First-principles data

Crystal	Space group	Method	Result	lab value
Ti7Ga4O16	P6_3/mmc, hexagonal	DFT-r2SCAN	D_calc 4.28 g cm⁻³; E_hull (compound itself excluded from the hull) 109 meV per atom; atomisation energy per atom 6.06 eV atom⁻¹; D(EF) 0.15 per eV per atom	-
RhPtSe2ICl	P-1, triclinic	rev-vdW-DF2	D_calc 6.92 g cm⁻³; E_hull (compound itself excluded from the hull) 43 meV per atom; D(EF) 0.21 per eV per atom	-
lizardite-1T (Mg3Si2O9H4)	-	DFT-r2SCAN	D_calc 2.59 g cm⁻³; E_hull (compound itself excluded from the hull) -9 meV per atom; atomisation energy per atom 5.16 eV atom⁻¹	density = 2.55 g/cm³ (lizardite)
SiSe2	I-42d, tetragonal	DFT-r2SCAN	D_calc 1.96 g cm⁻³; E_hull (compound itself excluded from the hull) 26 meV per atom; atomisation energy per atom 3.74 eV atom⁻¹	SiSe2 (Ibam): density = 3.65 g/cm³; SiSe2 (phase not stated): cohesive energy = 3.61 eV per atom (heats of formation)